V4Rh5Pt4 [I4/m] was studied in r2SCAN, where its density of states at the Fermi energy including spin-orbit interaction equals 0.81 per eV per atom and its E_coh (SOC) equals 5.51 eV atom⁻¹.
Hf4ZnPN2 [P-6m2] was studied in r2SCAN, where its density of states at the Fermi energy including spin-orbit interaction equals 0.22 per eV per atom and its E_coh (SOC) equals 6.11 eV atom⁻¹.
Within r2SCAN, W3Mo4Cr [P4/mmm] is found to have a density of states at the Fermi energy including spin-orbit interaction of 0.50 per eV per atom.
Within r2SCAN, Au2Zn4Sn [P42/mnm] is found to have a density of states at the Fermi energy including spin-orbit interaction of 0.33 per eV per atom.
Within r2SCAN+rVV10, Ca11Sb10 [I4/mmm] is found to have a density of states at the Fermi energy including spin-orbit interaction of 0.19 per eV per atom.
Within r2SCAN, BaAu6Ge4 [P1] is found to have a density of states at the Fermi energy including spin-orbit interaction of 0.30 per eV per atom.
Hf6MoAl [I4/mmm] was studied in r2SCAN, where its density of states at the Fermi energy including spin-orbit interaction equals 0.75 per eV per atom.
Ru2Rh3Pt [Cmcm] was studied in r2SCAN, where its density of states at the Fermi energy including spin-orbit interaction equals 1.09 per eV per atom and its E_coh (SOC) equals 5.51 eV atom⁻¹.
Within r2SCAN+rVV10, Cs3Tl2Br5Cl2 [I4/mmm] is found to have a density of states at the Fermi energy including spin-orbit interaction of 0.17 per eV per atom.
Within r2SCAN, Zr2Rh3Au [P-3m1] is found to have a density of states at the Fermi energy including spin-orbit interaction of 0.30 per eV per atom.
YAu2Zn9 [I41/amd] was studied in r2SCAN, where its density of states at the Fermi energy including spin-orbit interaction equals 0.23 per eV per atom.
Within r2SCAN, MgAg3Au [Cmcm] is found to have a density of states at the Fermi energy including spin-orbit interaction of 0.26 per eV per atom.
Within r2SCAN, K2Pd2PaS4 [C2/m] is found to have a density of states at the Fermi energy including spin-orbit interaction of 0.18 per eV per atom.
Cr2IrB2 [Pnnm] was studied in r2SCAN, where its density of states at the Fermi energy including spin-orbit interaction equals 0.41 per eV per atom and its E_coh (SOC) equals 5.50 eV atom⁻¹.
Within r2SCAN+rVV10, La6NTe5 [C2/m] is found to have a density of states at the Fermi energy including spin-orbit interaction of 0.65 per eV per atom.
Within r2SCAN, Ti6RuSb2 [P-62m] is found to have a density of states at the Fermi energy including spin-orbit interaction of 0.81 per eV per atom.